{"formula": "Mg2Ba2Sb2Se", "sg": "No. 166", "xc": "DFT (PBE)", "calculated direct band gap [eV]": 1.59}
{"formula": "Zn2CaP2", "sg": "No. 164", "xc": "DD-RSH-CAM with spin-orbit coupling", "calculated energy gap [eV]": 1.60}
{"formula": "Tl2CsSbF6", "sg": "No. 146", "xc": "r²SCAN+rVV10", "net spin moment [μ_B/atom]": 0.00}
{"formula": "HfTiMo", "sg": "Cmcm", "xc": "DFT (PBE)", "bulk modulus K [GPa]": 146}
{"formula": "La2MgRuO6", "sg": "R-3", "xc": "r2SCAN meta-GGA", "net spin moment [μ_B/atom]": 0.20}
{"formula": "As2Cl4F6", "sg": "No. 85", "xc": "r²SCAN+D4", "E_f [eV/atom]": -1.67}
{"formula": "Pt4PdTiSc2", "sg": "No. 123", "xc": "DFT (PBE)", "ferromagnetic stabilization energy relative to the lowest competing magnetic order [meV per magnetic atom]": -1}
{"formula": "Mo4Li3O8", "sg": "No. 5", "xc": "r²SCAN+U", "volume per atom [Å³/atom]": 11.0}
{"formula": "ordered Rb0.5K0.5AuTe", "sg": "No. 38", "xc": "HSE06 hybrid DFT", "calculated energy gap [eV]": 2.53}
{"formula": "MnNi2TeO6", "sg": "No. 146", "xc": "r²SCAN+U", "density ρ [g cm⁻³]": 6.06}
{"formula": "Al5AuGd3", "sg": "No. 189", "xc": "r2SCAN meta-GGA", "remark": "the magnetic order is undecided", "site magnetic moment (max.) [μB]": 7.15, "saturation magnetic polarisation J_s [T]": 0.00, "modulus of the electron spin polarization P(E_F) [%]": 0.0, "ferromagnetic stabilization energy relative to the lowest competing magnetic order [meV per magnetic atom]": -16}
{"formula": "CuBeS2", "sg": "I-42d", "xc": "r²SCAN+rVV10", "volume per atom [Å³/atom]": 15.7}